First-principles data

When a C atom (in C5H5MgO3; bonded to H, 2 C and Mg) of the adsorbed product of the step O-Mg(C5H5)* + O3 → O-Mg(C5H5O3)* (earlier: MgCp2 binds at O-H and loses Cp as CpH) on α-cristobalite SiO2(101) with 4.9 single silanols per nm² (coverage 0.61 per nm²) is calculated with r2SCAN on r2SCAN+rVV10 geometries (remark: the product may have lower forms), the Bader charge of C (ground state) is -0.42 e, the Bader charge of C (with the core hole, counting its charge) is -1.20 e and the adsorbate's gain of Bader electrons with the core hole (which overstates the charge transfer) is 0.09.